First-principles data

Crystal; Space group; Theory; Remark; Net moment [μB per atom]
Sn₂Ta₂O₇; Fd-3m; r2SCAN; -; 0.00
Ir2HfGa; Fm-3m; PBEsol; the magnetic order is undecided; 0.07
Na2BaW2O8; R-3; r2SCAN; -; 0.00
DyHS; P-6m2; r2SCAN+rVV10; 4f moments left out; 0.00
CaY₃O₂N₂; P4/mmm; r2SCAN; -; 0.00
löllingite (iron diarsenide); -; r2SCAN; -; 0.00
LiCuBe₇; I4₁md; r2SCAN; -; 0.00
Zn₄Si₈O₁₇(BO₃)₂; P1; r2SCAN; -; 0.00
ZnAlAsSe; P3m1; r2SCAN; -; 0.00
platinum(II) iodide; Cmce; HSEsol; -; 0.00
AlHO; Cmmm; r2SCAN; -; 0.00
InAl₂BiSb₂; P3m1; r2SCAN+rVV10; -; 0.00
Mg₃Ga₂Sb₂TeSe₂; Imm2; r2SCAN+rVV10; -; 0.00
Ca₃LaTa₄C₂N₆; R-3m; r2SCAN; -; 0.00
HfAlAs; P4/nmm; PBEsol; -; 0.00
BiCu₄Ti₂TaO₁₂; P1; r2SCAN+U; -; 0.00
2H-strontium nickelate; -; r2SCAN+U; -; 0.00
PuNbO₅; C2/m; r2SCAN; -; 0.00
Pd₈AuGe₂; C2/m; r2SCAN; -; 0.00
TlMoS₂; P6₃/mmc; rev-vdW-DF2; -; 0.00
sodium hexafluorotitanate; R3; r2SCAN; -; 0.00
Ga₂AlAs₃; P3m1; HSEsol; -; 0.00
Rb₂Na₂Sn₂Sb₂BrCl; R3m; r2SCAN; -; 0.00
RhTl3; Pnma; r2SCAN; -; 0.00